Calculated properties

ordered CdSe0.25S0.75 (space group P-4m2), wavelength: 405, thickness: 500, diameter: 20, bias: 1.2, gap: HSE06, bands: semilocal by HSE06, with r²SCAN's spin-orbit correction → calculated energy gap of the photodiode's absorbing layer 1.85 eV